1. Mg3MoW2Rh6 [Cmmm, no. 65]: DFT (r2SCAN) formation enthalpy -0.33 eV atom⁻¹
2. TaV4W [F-43m]: TM average volume per atom 14.5 Å^3/atom